{"compound": "otherwise H-covered Ge(001) with a (2×1) reconstruction", "system": "reaction Ge2H6(g) → Ge2H5* + H* (dissociative adsorption; Ge2H5 goes to the Ge atom and H to the Sn atom) at the two atoms of one dimer (bare Ge and bare Sn), surface cell area 2.56 nm²", "method": "r2SCAN+rVV10", "d(Ge–Ge) at the TS (bond formed) [angstrom]": 2.80, "transition-state interatomic distance of the H–Sn bond made in the reaction [angstrom]": 2.17, "TS bond length of the Ge–H bond that is cleaved [angstrom]": 1.68, "lower limit of the transition-state imaginary frequency [1/cm]": 198}